| crystal | space group | case | method | result |
|---|---|---|---|---|
| CrNdSrO4 | I4mm | - | HSE | atomic volume 12.9 Å3/atom |
| Mn3Tl2F8 (110) | Cmmm | - | r2SCAN+U | surface energy 0.39 J/m^2 |
| Zr4TiSiSb2 | I4/mcm | (100) surface | r2SCAN+rVV10 | surface energy 1.72 J/m^2 |
| SnAl2O4 | Ama2 | - | r²SCAN | calculated bandgap 4.06 eV |